Calculated properties

Compound, Symmetry, Case, Method, Remark, Result
Al2AsN, "Cm, #8", -, revTPSS, -, density of states within about 0.2 eV of the Fermi level 0.033 states/eV per atom
AgAlMo2O8, "P2/c, #13", -, r2SCAN+rVV10, -, calculated band gap 1.93 eV
TiS2, -, two-dimensional structure, PBEsol, without LO-TO splitting, top optical phonon 387 cm⁻¹
TaWMo2C4, "P-6m2, #187", -, WC, -, energy of formation -0.08 eV per atom
AuC6, "P6/mmm, #191", -, PET-OMAD-S (machine-learned potential), -, volume 12.5 Å³ per atom
Y2CoAsO7, "Imma, #74", -, PBE+U, -, energy of formation -2.72 eV per atom
HfZrCN, "P2/m, #10", -1.5% [001] uniaxial strain, MS2, -, calculated band gap 0.00 eV
Ag3Cu2CoSn2, "R3m, #160", -, PBE, -, net moment 0.17 μB per atom
Cd4SSeTe2, "Pm, #6", P = 4 GPa, Stillinger-Weber (force field), -, volume 27.7 Å³ per atom
Ag2ZnSnS4, I-42m, -, SevenNet-0 (machine-learned potential), -, volume 23.7 Å³ per atom
Hf2PtSe4Te2, "P3m1, #156", -, r2SCAN+rVV10, -, density of states within about 0.2 eV of the Fermi level 0.147 states/eV per atom
ReMoO5, Cc, -2% biaxial strain in the (100) plane, PBE, -, lattice constant a 12.90 Å; lattice constant b 4.770 Å; lattice constant c 5.348 Å; density 7.457 g/cm³; mean distance to the nearest neighbour 1.887 Å; shortest distance from Re to its first shell of neighbours 1.851 Å